DFT results

Formula  Symmetry  System  Method  Remark  Result
Nb3S4  P63/m, no. 176  Zn atom occupying a Nb lattice site, 1 of 12 replaced  r2SCAN meta-GGA  -  density of states within about 0.4 eV of the Fermi level 0.346 states/eV per atom
SrCa2Al  -  (110)-oriented film, thickness ≈ 8 Å, indices referred to the ordered cell, La substituted for the outermost Ca  AM05  -  density of states within about 0.2 eV of the Fermi level 1.215 states/eV per atom
Sc4GeTe4  C2/m, no. 12  I atom occupying a Te lattice site (4-fold site), 1 of 24 replaced  HSE06 hybrid DFT  -  density of states within about 0.4 eV of the Fermi level 0.114 states/eV per atom
CaRh2Ge2  P4/nmm, no. 129  -  DFT-LDA  doubtful: it includes the strain energy of another functional's geometry  formation energy -0.77 eV/atom